Relaxed structures from a DFT study of a Ge dangling bond (backed by three Ge) near the interface of HfO2 on Ge(001)

They can include metastable forms and reference structures, such as a clean host or a free molecule. Learned potentials proposed many of the starting structures, and made any amorphous part.

A reaction's end (Ge88H4Hf37O86, charge +1, net moment 1 μB), relaxed in r2SCAN:
215
Lattice="11.3521 0 0 0 11.3521 0 -0.0988 -0.4446 27.7928" pbc="T T T"
Ge 5.319 3.14 0.168
Ge 10.987 8.776 0.368
Ge 0.43 2.515 0.504
Ge 8.138 5.484 0.536
Ge 5.863 7.959 0.493
Ge 2.44 11.2 0.48
Ge 3.455 4.923 0.58
Ge 8.728 0.034 0.65
H 3.505 0.538 1.525
Ge 9.805 7.011 1.66
Ge 7.085 9.826 1.701
Ge 1.574 4.147 1.939
Ge 4.213 6.867 1.921
Ge 10.098 1.452 2.021
Ge 4.553 1.727 2.048
Ge 6.856 4.037 2.003
Ge 1.192 9.796 1.988
Ge -0.008 5.633 3.132
Ge 2.822 8.416 3.247
Ge 8.504 8.449 3.226
Ge 5.752 11.283 3.24
Ge 8.518 2.805 3.33
Ge 5.675 5.62 3.445
Ge 0.008 -0.039 3.48
Ge 2.851 2.76 3.486
Ge 7.163 1.3 4.724
Ge 9.948 4.264 4.688
Ge 1.389 7.002 4.66
Ge 7.114 7.076 4.747
Ge 9.892 9.831 4.746
Ge 4.258 9.894 4.656
Ge 4.263 4.206 4.843
Ge 1.464 1.338 4.87
Ge 5.721 2.733 6.147
Ge -0.005 8.411 6.119
Ge 5.665 8.485 6.134
Ge 8.521 -0.089 6.185
Ge -0.009 2.816 6.162
Ge 2.802 5.633 6.159
Ge 8.536 5.655 6.156
Ge 2.889 11.249 6.209
Ge 7.117 4.189 7.544
Ge 4.229 7.055 7.549
Ge 4.313 1.345 7.597
Ge 9.93 1.362 7.57
Ge 1.422 4.218 7.59
Ge 9.95 7.039 7.598
Ge 1.415 9.817 7.551
Ge 7.092 9.872 7.585
Ge 5.653 5.603 8.946
Ge 0.001 -0.094 8.962
Ge 5.707 -0.074 9.031
Ge 2.864 2.782 8.986
Ge 8.531 2.801 9.001
Ge 0.007 5.617 9.024
Ge 2.805 8.422 9.014
Ge 8.535 8.48 9.014
Ge 1.424 1.33 10.332
Ge 7.084 7.022 10.33
Ge 7.134 1.366 10.41
Ge 4.252 4.22 10.431
Ge 9.98 4.18 10.428
Ge 4.242 9.845 10.375
Ge 1.378 7.039 10.473
Ge 9.963 9.887 10.476
Ge 2.814 -0.073 11.771
Ge 0.05 2.689 11.827
Ge 5.691 2.764 11.819
Ge 8.542 5.677 11.762
Ge 5.642 8.395 11.769
Ge 8.59 0.029 11.889
Ge 2.754 5.576 11.886
Ge 0.01 8.469 11.979
Ge 7.29 4.09 13.118
Ge 7.058 9.92 13.075
Ge 4.175 1.377 13.169
Ge 4.202 6.99 13.227
Ge 1.332 4.152 13.311
Ge 1.482 9.936 13.334
Ge 10.053 1.354 13.412
Ge 9.91 7.005 13.358
Ge 5.902 5.639 14.303
Ge 5.516 -0.165 14.452
Ge 9.121 3.302 14.611
Ge 10.826 5.105 14.564
Ge 8.195 8.366 14.552
Ge 3.19 8.741 14.645
Ge 2.631 2.553 14.694
O 6.783 7.21 14.69
Ge 0.277 0.094 14.931
O 4.379 10.016 15.225
O 1.496 1.347 15.531
H 6.328 0.483 15.584
O 5.849 5.186 16.005
H 11.274 5.346 15.995
O 3.575 2.875 16.096
O 2.577 8.46 16.231
O 8.689 2.999 16.297
O 7.989 8.809 16.253
O 10.881 10.796 16.344
O 2.997 5.642 16.355
O 8.461 5.921 16.663
Hf 6.57 7.102 16.855
O 0 7.908 17.017
O 4.955 8.074 17.154
O 4.311 0.541 17.345
Hf 1.815 6.898 17.433
O 8.072 0.486 17.498
O 5.767 3.02 17.508
Hf 7.478 4.164 17.471
Hf 3.971 4.399 17.546
O 2.066 10.636 17.539
Hf 4.014 9.808 17.575
Hf 2.407 1.291 17.764
O 0.242 5.632 17.908
Hf 6.199 1.1 17.977
O 2.184 3.321 18.085
Hf 0.235 9.701 18.06
Hf 9.814 6.705 18.19
Hf 8.154 9.81 18.165
O 6.088 10.274 18.196
O 5.816 5.617 18.35
Hf 9.72 1.535 18.53
O 7.582 7.7 18.52
O 0.479 1.19 18.59
O 9.84 8.603 18.838
O 2.784 5.665 18.891
O 1.845 8.32 18.903
O 9.841 10.88 18.865
O 8.016 2.7 18.97
O 10.442 3.466 18.963
O 8.3 5.246 18.963
Hf 0.89 4.261 19.285
O 3.934 9.875 19.583
O 2.865 1.109 19.774
O 5.739 0.961 19.871
O 4.229 3.746 19.861
Hf 6.759 6.429 19.929
O 0.58 10.211 20.073
O 7.728 10.163 20.136
O 10.224 6.117 20.169
Hf 9.059 4.028 20.465
O 5.936 8.15 20.503
O 10.063 1.372 20.62
Hf 5.725 10.23 20.588
Hf 0.969 0.85 20.698
O 1.239 2.873 20.817
Hf 3.389 5.421 20.85
Hf 2.399 9.091 20.766
Hf 4.419 2.082 20.909
O 1.237 5.437 21.006
Hf 9.556 10.38 20.976
O 7.843 5.443 21.332
O 3.332 7.346 21.33
O 5.358 5.768 21.466
O 10.442 3.938 21.921
Hf 10.964 6.733 21.939
O 9.525 8.559 21.908
O 8.048 3.013 22.039
O 4.157 9.537 22.049
O 2.003 10.836 22.006
O 0.883 8.313 22.143
O 5.414 0.313 22.223
O 10.888 -0.15 22.377
O 8.351 0.133 22.351
Hf 5.153 7.748 22.397
O 3.201 1.748 22.483
O 5.332 3.148 22.504
O 3.042 4.393 22.542
Hf 1.012 3.895 22.619
Hf 9.643 1.841 22.748
O 6.736 9.204 22.714
Hf 6.77 4.494 22.754
Hf 3.635 -0.124 23.304
O 0.338 2.046 23.37
O 9.527 6.423 23.366
O 6.753 6.681 23.383
O 0.639 5.723 23.516
Hf 0.586 9.863 23.467
Hf 8.369 8.184 23.65
Hf 6.797 -0.2 23.732
Hf 3.854 3.2 23.99
O 4.576 7.452 24.32
O 2.42 9.879 24.319
O 9.521 3.384 24.432
O 10.315 9.052 24.447
O 9.228 0.972 24.611
O 4.992 10.402 24.616
O 6.66 1.619 24.708
O 1.86 3.688 24.659
O 7.355 4.517 24.727
O 4.849 4.715 24.837
O 3.091 1.388 24.924
O 7.951 9.866 24.891
Hf 9.359 5.366 25.077
O 0.267 -0.136 25.152
Hf 1.12 1.731 25.216
Hf 6.067 6.286 25.3
Hf 1.44 5.731 25.442
O 8.115 6.981 25.472
Hf 3.68 8.847 25.521
Hf 8.175 2.447 25.621
Hf 9.686 10.633 25.583
O 2.153 7.54 25.673
O 10.987 5.741 26.161
O 5.233 7.812 26.643
O 11.241 2.498 26.666
O 8.617 4.112 26.948
O 2.558 4.986 26.931
H 0.288 8.052 26.868
O 8.482 0.591 26.98
O 3.388 9.921 27.227
O 1.588 0.877 27.616
O 6.689 6.054 27.614
O 9.831 9.769 27.58

A reaction's end (Ge88H4Hf37O86, charge +1, net moment 1 μB), relaxed in r2SCAN:
215
Lattice="11.3521 0 0 0 11.3521 0 -0.0988 -0.4446 27.7928" pbc="T T T"
Ge 11.075 8.846 0.391
Ge 0.413 2.487 0.473
Ge 8.194 5.539 0.516
Ge 5.888 7.972 0.489
Ge 8.743 0.034 0.647
Ge 2.712 0.066 0.592
Ge 5.155 3.253 0.657
Ge 3.347 5.028 0.658
Ge 9.852 7.061 1.643
Ge 7.096 9.823 1.701
Ge 4.236 1.397 1.934
Ge 1.503 4.117 1.949
Ge 4.237 6.919 1.947
Ge 1.315 9.924 1.93
Ge 10.11 1.434 2.032
Ge 6.97 4.124 2.038
Ge 11.313 5.636 3.137
Ge 2.785 8.435 3.243
Ge 8.506 8.44 3.222
Ge 5.687 11.239 3.199
Ge 8.526 2.77 3.347
Ge 2.811 2.697 3.448
Ge 5.667 5.619 3.461
Ge 0.021 11.284 3.476
Ge 7.102 1.277 4.684
Ge 9.936 4.253 4.698
Ge 1.377 6.994 4.65
Ge 9.888 9.821 4.737
Ge 4.246 9.857 4.667
Ge 4.238 4.155 4.798
Ge 7.113 7.075 4.755
Ge 1.427 1.33 4.884
Ge 5.697 2.714 6.133
Ge 2.79 5.601 6.127
Ge -0.018 8.398 6.116
Ge 5.655 8.467 6.146
Ge 11.324 2.808 6.177
Ge 8.523 5.643 6.16
Ge 2.874 11.239 6.201
Ge 8.488 11.251 6.151
Ge 7.096 4.171 7.533
Ge 4.212 7.022 7.534
Ge 1.401 9.805 7.545
Ge 4.296 1.33 7.593
Ge 9.896 1.346 7.555
Ge 1.412 4.209 7.588
Ge 9.94 7.028 7.598
Ge 7.083 9.863 7.583
Ge -0.022 -0.107 8.95
Ge 5.637 5.584 8.941
Ge 5.695 -0.085 9.027
Ge 2.852 2.771 8.983
Ge 8.51 2.786 8.995
Ge -0.003 5.608 9.023
Ge 2.793 8.402 9
Ge 8.525 8.471 9.013
Ge 1.403 1.318 10.321
Ge 7.07 7.008 10.322
Ge 7.119 1.355 10.41
Ge 4.239 4.205 10.432
Ge 9.964 4.166 10.42
Ge 4.23 9.828 10.364
Ge 1.367 7.029 10.471
Ge 9.952 9.877 10.475
Ge 2.799 -0.086 11.758
Ge 0.035 2.679 11.823
Ge 5.679 2.753 11.822
Ge 8.528 5.664 11.758
Ge 5.63 8.383 11.764
Ge 8.579 0.019 11.887
Ge 2.743 5.566 11.883
Ge 0 8.46 11.977
Ge 7.277 4.081 13.122
Ge 7.047 9.908 13.069
Ge 4.159 1.363 13.161
Ge 4.191 6.981 13.225
Ge 1.32 4.142 13.306
Ge 1.473 9.928 13.331
Ge 10.041 1.346 13.411
Ge 9.897 6.995 13.353
Ge 5.891 5.633 14.308
Ge 5.506 -0.174 14.444
Ge 9.112 3.295 14.615
Ge 10.817 5.098 14.563
Ge 8.184 8.357 14.55
Ge 3.183 8.735 14.642
Ge 2.623 2.546 14.69
O 6.772 7.202 14.694
Ge 0.27 0.088 14.928
O 4.375 10.006 15.224
O 1.487 1.342 15.528
H 6.321 0.481 15.571
O 5.837 5.182 16.012
H 11.267 5.343 15.992
O 3.57 2.871 16.09
O 2.57 8.457 16.227
O 8.686 2.996 16.303
O 7.984 8.803 16.251
O 10.876 10.791 16.342
O 2.991 5.638 16.352
O 8.454 5.915 16.666
Hf 6.564 7.099 16.861
O -0.002 7.905 17.018
O 4.945 8.064 17.161
O 4.308 0.537 17.34
Hf 1.812 6.895 17.432
O 8.071 0.486 17.495
O 5.763 3.016 17.509
Hf 7.474 4.161 17.479
Hf 3.969 4.398 17.543
O 2.064 10.635 17.535
Hf 4.011 9.804 17.576
Hf 2.405 1.29 17.76
O 0.239 5.631 17.911
Hf 6.195 1.093 17.974
O 2.183 3.321 18.082
Hf 0.234 9.699 18.057
Hf 9.809 6.703 18.192
Hf 8.153 9.81 18.162
O 6.088 10.27 18.184
O 5.814 5.614 18.356
Hf 9.718 1.537 18.526
O 7.578 7.698 18.523
O 0.477 1.195 18.587
O 9.837 8.605 18.831
O 2.783 5.664 18.889
O 1.851 8.321 18.898
O 9.842 10.882 18.863
O 8.012 2.698 18.975
O 10.437 3.468 18.965
O 8.296 5.244 18.969
Hf 0.888 4.256 19.284
O 3.94 9.877 19.584
O 2.864 1.108 19.769
O 5.737 0.956 19.869
O 4.228 3.747 19.86
Hf 6.757 6.428 19.938
O 0.587 10.213 20.066
O 7.726 10.17 20.132
O 10.217 6.127 20.171
Hf 9.05 4.023 20.471
O 5.941 8.152 20.513
O 10.061 1.374 20.616
Hf 5.728 10.231 20.597
Hf 0.97 0.85 20.696
O 1.242 2.873 20.817
Hf 3.388 5.425 20.847
Hf 2.404 9.095 20.762
Hf 4.419 2.081 20.903
O 1.233 5.44 21.004
Hf 9.553 10.389 20.974
O 7.834 5.434 21.34
O 3.332 7.35 21.332
O 5.353 5.771 21.475
O 10.445 3.934 21.914
Hf 10.97 6.74 21.931
O 9.526 8.569 21.902
O 4.162 9.542 22.05
O 2.008 10.837 22.004
O 8.051 3.012 22.053
O 0.887 8.317 22.136
O 5.421 0.319 22.23
O 10.896 -0.144 22.365
O 8.357 0.138 22.356
Hf 5.149 7.753 22.407
O 3.203 1.748 22.48
O 5.335 3.139 22.497
O 3.037 4.393 22.536
Hf 1.01 3.894 22.62
Hf 9.657 1.841 22.742
O 6.738 9.218 22.717
Hf 6.763 4.491 22.77
Hf 3.642 -0.123 23.306
O 0.353 2.043 23.368
O 9.532 6.437 23.355
O 6.762 6.694 23.379
O 0.641 5.727 23.521
Hf 0.597 9.869 23.459
Hf 8.374 8.199 23.643
Hf 6.801 -0.187 23.743
Hf 3.854 3.203 23.977
O 4.591 7.481 24.334
O 2.432 9.871 24.316
O 9.557 3.4 24.422
O 10.323 9.056 24.438
O 9.267 0.976 24.609
O 5.001 10.424 24.627
O 6.702 1.631 24.74
O 1.862 3.69 24.66
O 7.389 4.531 24.731
O 4.891 4.723 24.777
O 3.104 1.394 24.922
O 7.964 9.879 24.891
O 0.281 -0.14 25.132
Hf 9.379 5.381 25.061
Hf 1.128 1.723 25.223
Hf 6.081 6.302 25.293
Hf 1.451 5.733 25.436
O 8.128 6.993 25.468
Hf 8.242 2.453 25.622
Hf 3.68 8.874 25.56
Hf 9.706 10.632 25.582
O 2.179 7.529 25.698
O 11.006 5.739 26.166
O 11.188 2.473 26.643
O 5.243 7.816 26.648
O 2.612 4.945 26.9
H 0.296 8.059 26.863
O 8.493 0.598 26.982
H 5.533 2.413 27.039
O 8.637 4.117 26.952
O 3.401 9.946 27.249
O 1.573 0.886 27.582
O 6.701 6.058 27.614
O 9.852 9.783 27.58

A reaction's end (Ge88H4Hf37O86, charge +1, net moment 1 μB), relaxed in r2SCAN:
215
Lattice="11.3521 0 0 0 11.3521 0 -0.0988 -0.4446 27.7928" pbc="T T T"
Ge 5.352 3.152 0.173
Ge 8.422 5.837 0.299
Ge 11.159 8.947 0.374
Ge 0.449 2.502 0.489
Ge 5.86 7.981 0.518
Ge 2.796 0.12 0.604
Ge 3.476 4.927 0.584
Ge 8.74 0.062 0.65
H 7.978 4.91 1.601
Ge 9.986 7.189 1.684
Ge 7.091 9.842 1.692
Ge 4.361 1.525 1.857
Ge 1.58 4.138 1.922
Ge 4.209 6.87 1.935
Ge 1.38 9.986 1.947
Ge 10.112 1.457 2.033
Ge 6.728 3.905 2.099
Ge 0.004 5.61 3.131
Ge 2.8 8.427 3.239
Ge 8.501 8.469 3.222
Ge 5.675 11.265 3.177
Ge 2.853 2.696 3.419
Ge 8.497 2.743 3.373
Ge 0.025 -0.049 3.477
Ge 5.644 5.612 3.475
Ge 7.099 1.241 4.71
Ge 9.925 4.252 4.683
Ge 1.384 6.998 4.653
Ge 7.124 7.061 4.741
Ge 9.902 9.83 4.741
Ge 4.253 9.867 4.653
Ge 4.228 4.149 4.819
Ge 1.453 1.345 4.865
Ge 5.699 2.706 6.142
Ge 2.784 5.598 6.141
Ge -0.015 8.396 6.117
Ge 5.665 8.468 6.129
Ge -0.019 2.812 6.16
Ge 8.53 5.642 6.161
Ge 2.879 11.239 6.194
Ge 8.494 11.236 6.172
Ge 7.101 4.167 7.534
Ge 4.22 7.024 7.527
Ge 1.408 9.806 7.542
Ge 4.295 1.325 7.598
Ge 9.907 1.348 7.55
Ge 1.405 4.207 7.595
Ge 9.943 7.026 7.601
Ge 7.085 9.847 7.591
Ge -0.017 -0.108 8.949
Ge 5.64 5.582 8.94
Ge 5.695 -0.093 9.029
Ge 2.849 2.765 8.986
Ge 8.516 2.782 8.995
Ge -0.005 5.604 9.029
Ge 2.798 8.401 8.998
Ge 8.525 8.46 9.022
Ge 1.405 1.313 10.327
Ge 7.07 7 10.33
Ge 7.121 1.349 10.408
Ge 4.239 4.202 10.431
Ge 9.965 4.161 10.426
Ge 4.231 9.823 10.37
Ge 1.371 7.026 10.47
Ge 9.953 9.874 10.474
Ge 2.8 -0.091 11.764
Ge 0.035 2.672 11.828
Ge 5.68 2.747 11.821
Ge 8.527 5.655 11.764
Ge 5.628 8.375 11.769
Ge 8.577 0.013 11.887
Ge 2.744 5.562 11.885
Ge 0.001 8.455 11.976
Ge 7.278 4.07 13.127
Ge 7.046 9.902 13.072
Ge 4.162 1.359 13.168
Ge 4.19 6.974 13.233
Ge 1.321 4.136 13.31
Ge 1.474 9.918 13.333
Ge 10.038 1.339 13.413
Ge 9.899 6.988 13.354
Ge 5.892 5.624 14.309
Ge 5.503 -0.184 14.451
Ge 9.113 3.286 14.622
Ge 10.817 5.092 14.566
Ge 8.184 8.349 14.551
Ge 2.618 2.537 14.697
O 6.771 7.196 14.695
Ge 3.178 8.726 14.651
Ge 0.263 0.074 14.921
O 4.367 10.001 15.231
O 1.477 1.33 15.524
H 6.316 0.471 15.579
O 5.84 5.174 16.013
H 11.267 5.338 15.995
O 3.532 2.846 16.126
O 2.562 8.449 16.237
O 8.687 2.989 16.313
O 7.979 8.793 16.253
O 10.872 10.776 16.336
O 2.987 5.628 16.376
O 8.448 5.909 16.671
Hf 6.555 7.093 16.861
O -0.011 7.899 17.026
O 4.94 8.062 17.164
O 4.3 0.53 17.346
Hf 1.804 6.89 17.446
O 8.059 0.481 17.49
O 5.751 3.012 17.515
Hf 7.465 4.156 17.478
O 2.057 10.632 17.545
Hf 3.952 4.387 17.57
Hf 4.003 9.8 17.587
Hf 2.396 1.293 17.746
O 0.229 5.627 17.92
Hf 6.187 1.087 17.977
O 2.163 3.319 18.111
Hf 0.225 9.695 18.058
Hf 9.798 6.698 18.197
Hf 8.144 9.803 18.157
O 6.08 10.265 18.186
O 5.799 5.609 18.361
Hf 9.709 1.532 18.516
O 7.57 7.688 18.525
O 0.469 1.186 18.581
O 9.829 8.597 18.842
O 9.835 10.876 18.841
O 2.764 5.662 18.913
O 1.841 8.319 18.91
O 8.001 2.688 18.976
O 10.427 3.46 18.974
O 8.286 5.234 18.973
Hf 0.869 4.261 19.306
O 3.936 9.871 19.596
O 2.853 1.104 19.765
O 5.731 0.948 19.872
O 4.216 3.746 19.868
Hf 6.744 6.421 19.938
O 0.56 10.204 20.078
O 7.725 10.16 20.125
O 10.209 6.114 20.178
Hf 9.031 4.003 20.476
O 5.93 8.143 20.516
O 10.05 1.354 20.605
Hf 5.731 10.224 20.607
Hf 0.964 0.846 20.683
O 1.234 2.866 20.831
Hf 2.396 9.092 20.773
Hf 4.405 2.07 20.898
Hf 3.378 5.42 20.869
O 1.217 5.439 21.037
Hf 9.556 10.39 20.957
O 7.813 5.415 21.339
O 3.321 7.346 21.345
O 5.341 5.771 21.49
O 10.428 3.889 21.918
Hf 10.966 6.742 21.928
O 9.521 8.577 21.901
O 1.999 10.836 22.006
O 8.033 2.996 22.06
O 4.151 9.536 22.062
O 5.415 0.313 22.232
O 0.883 8.314 22.159
O 8.343 0.124 22.336
O 10.883 -0.136 22.374
Hf 5.143 7.753 22.415
O 3.198 1.747 22.487
O 5.317 3.138 22.477
Hf 0.998 3.874 22.641
O 3.019 4.396 22.559
Hf 9.65 1.828 22.745
O 6.732 9.221 22.704
Hf 6.743 4.481 22.772
Hf 3.638 -0.125 23.314
O 9.496 6.445 23.309
O 0.343 2.038 23.399
O 6.767 6.699 23.393
Hf 0.583 9.879 23.472
O 0.547 5.679 23.56
Hf 8.372 8.206 23.63
Hf 6.81 -0.176 23.739
Hf 3.86 3.188 23.982
O 4.598 7.481 24.344
O 2.414 9.895 24.341
O 9.555 3.358 24.428
O 10.302 9.063 24.439
O 9.148 0.962 24.592
O 4.997 10.412 24.626
O 6.624 1.656 24.703
O 1.873 3.684 24.679
O 7.409 4.502 24.722
O 4.919 4.721 24.746
O 3.114 1.389 24.931
O 7.933 9.855 24.899
Hf 9.44 5.351 24.989
O 0.235 -0.119 25.137
Hf 1.138 1.72 25.249
Hf 6.089 6.298 25.294
Hf 1.448 5.731 25.459
O 8.153 6.928 25.493
Hf 8.151 2.481 25.603
Hf 3.684 8.88 25.563
Hf 9.668 10.647 25.581
O 2.168 7.536 25.662
O 10.993 5.752 26.185
O 11.224 2.497 26.662
O 5.24 7.791 26.659
H 0.341 8.111 26.841
O 8.678 4.161 26.927
O 2.606 4.996 26.919
O 8.467 0.608 26.977
O 3.413 9.936 27.263
O 1.591 0.883 27.583
O 9.864 9.817 27.578
O 6.707 6.052 27.67
